Calculated properties

r2SCAN meta-GGA gives Ca₈Pd₂In in C2/m an interband ε2 (0.5 eV) of 62, an interband ε2 (0.75 eV) of 45, an interband ε2 (1 eV) of 36, an interband ε2 (1.25 eV) of 24, an interband ε2 (1.5 eV) of 18 and an interband ε2 (2 eV) of 8.4. r2SCAN meta-GGA predicts that Sr₂Pt₆SiB in R-3m has an interband ε2 (0.5 eV) of 35, an interband ε2 (0.75 eV) of 35, an interband ε2 (1 eV) of 31, an interband ε2 (1.25 eV) of 32, an interband ε2 (1.5 eV) of 32 and an interband ε2 (2 eV) of 18. r2SCAN meta-GGA predicts that MoCu₅ in P4/mmm has an interband ε2 (3 eV) of 15 and an interband ε2 (5 eV) of 7.0. r2SCAN meta-GGA gives HfRh₃Al₂ in P4/mmm an interband ε2 (0.5 eV) of 22, an interband ε2 (0.75 eV) of 21, an interband ε2 (1 eV) of 22, an interband ε2 (1.25 eV) of 22, an interband ε2 (1.5 eV) of 23 and an interband ε2 (2 eV) of 20.